Calculated properties

When a surface Ni atom (bonded to 4 Si, and to 2 C of the adsorbate; 0.2 Å above the adsorbate-free surface's top heavy atom) beside intact adsorbed CoCp(CO)2 on bare NiSi(010), in the setting Pnma, whose b is the shortest axis (coverage 0.89 per nm²) is calculated with r2SCAN ΔSCF on r2SCAN+rVV10 geometries (remark: its lab check passed, but had no case like this; the thin slab distorts; the surface is metastable, as it has a lower form; partly dissociated, with a bond stretched by over 18%; its calibration, in a metal, may not carry over; a bond of the surface opens), the nickel 2p3/2 electron binding energy below the Fermi level after calibration against a single experimental peak is 853.10 eV. We ran DD-PBE0 on HSE06 geometries on a complex of an O self-interstitial and a H interstitial defect in alpha-aluminium oxide (R-3c, No. 167) (charge 0, spin 1/2, about C1 symmetry, nucleus: Al with 6 O at 1.84 to 2.06 Å, 1.89 Å from the atom with the most spin) (remark: this charge is never the stable one) and found that its spin-up minus spin-down electron count in the atom's Voronoi cell is -0.006 electrons. We ran PBEsol ΔSCF on r2SCAN+rVV10 geometries on a C atom (in C3H9HfO3; bonded to 3 H and O; one of 3 alike) of the adsorbed product of the step O-H* + Hf(OMe)4 → O-Hf(OMe)3* + MeOH on α-cristobalite SiO2(101) with 4.9 single silanols per nm² (coverage 0.61 per nm²) (remark: not checked against measurements; the product may have lower forms) and found that its C 1s BE shift referenced to C with 3 H and one O as bonded neighbours in Hf(OMe)4 vapour is 0.02 eV. We ran HSE06 on Mg on Hf's site in monoclinic HfO2 (P21/c) (remark: the host's gap may be too narrow) and found that its (0/2-) thermodynamic transition level above the valence band edge is 1.31 eV and its (0/2-) thermodynamic transition level below the conduction band edge is 4.37 eV. When the reaction Zr(CF3COO)3* + F* → Zr vacancy + ZrF(CF3COO)3(g) at a top Zr atom (originally bonded to 6 F) on β-ZrF₄(100) surface (1.54 nm^2 surface supercell) is calculated with RPBE//r2SCAN+rVV10 (remark: not checked against measurements), the desorption energy (E_des) of the etch product is -0.05 eV. We ran HSE06 on the Al-decorated O vacancy (2 adjacent Hf replaced with 2 Al) in the vicinity of the a-HfO₂-on-a-In₂O₃ interface (depth in a-HfO₂ = 0.0 Å, relative to interface 1) (remark: one site in one model; one charge is only metastable; this method missed its lab check) and found that its +2/+1 trap level above the valence band edge of amorphous In₂O₃ is 2.15 eV. When two layers of pseudomorphic Ru on Ir(111) is calculated with r2SCAN+rVV10 (remark: the added element's arrangement is assumed), the workfunction is 4.96 eV. We ran r2SCAN + SOC + Boltzmann transport with a constant mean free path on SnSr (Cmcm, No. 63) (r²SCAN geometry, c < a < b setting) (remark: the same calculation in r2SCAN missed its lab check; the mean Hall coefficient's sign depends on the scattering that is assumed; so anisotropic that a polycrystal's value can lie far from the mean) and found that its low-field ordinary Hall constant at 295 K for a field applied along the a direction (positive if hole-like) is -18.5 ×10⁻¹⁰ m³/C, its ordinary low-field Hall coefficient R_H for B ∥ b at 295 K (negative for electrons) is 7.39 ×10⁻¹⁰ m³/C, its weak-field ordinary Hall constant at 295 K for a c-axis field (positive if hole-like) is -7.24 ×10⁻¹⁰ m³/C and its ordinary R_H at 295 K (low-field limit, directional average, negative if electron-like) is -6.12 ×10⁻¹⁰ m³/C. When an O atom (bonded to 3 In; 1.71 Å from the defect) at interstitial H (charge +1; as a hydroxyl; nearest metals In at 2.6 Å, In at 2.7 Å, In at 2.8 Å, In at 2.9 Å and In at 3.1 Å) in glassy In₂O₃ is calculated with HSE06 on r2SCAN geometries (remark: such values missed their lab check; a learned potential made the glass), the C_Q(¹⁷O) is 3.18 MHz. We ran r2SCAN-D4//ωB97X-D3(BJ) on gaseous SnF4 (name: tin tetrafluoride) (remark: not checked against measurements) and found that its ionisation energy (vertical) is 14.17 eV, its adiabatic ionization energy is 13.62 eV, its vertical first electron affinity is 1.49 eV, its electron affinity E(optimized neutral) − E(optimized anion) is 2.55 eV and its anion vertical detachment energy is 3.89 eV. When a regular As-As bond near the Al₂O₃/As-terminated GaAs(001) interface (1.0 Å into the GaAs from interface 1, the upper As-terminated (001) face of GaAs against Al2O3, total charge 0, reaction: As-As + H2 → As-H + H-As) is calculated with r2SCAN+rVV10 + transition-state theory with a kT/h prefactor (remark: one path at one site in one model; not checked against measurements), the log10 of the ZPE-corrected forward rate constant in s⁻¹ at 125 °C is -3.9, the log10 of the ZPE-corrected forward rate constant in s⁻¹ at 400 °C is 3.2, the log10(k_reverse [s⁻¹]) at 125 °C, incl. ZPE is 1.8 and the log10(k_reverse [s⁻¹]) at 400 °C, incl. ZPE is 6.6. When one Ar atom in amorphous SiOₓ with x = 1.75 (modelled as Si40O70) (at one cell's lowest site, centred 3.25 Å from the nearest atom of the undisturbed glass, closest contact Ar to O 3.28 Å) is calculated with PBE0-D3(BJ) on r2SCAN+rVV10 geometries (remark: not checked against measurements; the glass is a bond-switching model), the solution energy (relative to the free gas, negative if bound) is -0.23 eV.